First-principles data

Within r2SCAN, Ge (Fd-3m) doped with 1.56 at.% substitutional V (6.8×10²⁰ cm⁻³) (neutral dopants in a periodic supercell, undoped r2SCAN lattice parameters, without SOC, CBM taken at L) (remark: not checked against measurements) is found to have a share of the conduction band edge on V of 0.3 % and a spin splitting of the conduction band edge (minority minus majority) of 0.007 eV.

V-doped 4H-SiC (P6₃mc, 1.56% of Si sites substituted, 7.6×10²⁰ cm⁻³) (neutral dopants periodically arranged on quasi-cubic sites (4 C neighbors, C_s symmetry), undoped lattice constants from r2SCAN, SOC omitted) was studied in r2SCAN (remark: not checked against measurements; another form is close in energy, and other methods may prefer it), where its share of the conduction band edge on V equals 16 % and its spin splitting of the conduction band edge (minority minus majority) equals -0.015 eV.